Computed values

According to HSE, monoclinic La2 O7 Si2 in C2/m, no. 12 has a calculated direct gap Eg^dir of 6.30 eV.
At the HSE level, GaMo2ReO8 in Cm shows a calculated direct gap Eg^dir of 2.21 eV.
According to HSE, orthorhombic Cs1 N2 V1 in Cmce, no. 64 has a calculated direct gap Eg^dir of 2.03 eV.
According to HSE, Gd2HfO5 in Cmcm has a calculated direct gap Eg^dir of 5.59 eV.
At the r²SCAN level, Mg2TaN3 in Cmc21 shows a calculated direct gap Eg^dir of 3.53 eV.
At the HSE level, tetragonal Ca9 Mg2 Si2 Te7 in I4/mmm, no. 139 shows a calculated direct gap Eg^dir of 0.46 eV, a crystal density of 3.78 g/cm^3 and a formation energy ΔEcp relative to the most competing phases of 31 meV atom⁻¹.
According to HSE, monoclinic O8 Ti1 Zr3 in P21, no. 4 has a calculated direct gap Eg^dir of 4.03 eV.
At the HSE level, trigonal F4 Lu1 Na1 in P3, no. 143 shows a calculated direct gap Eg^dir of 9.79 eV.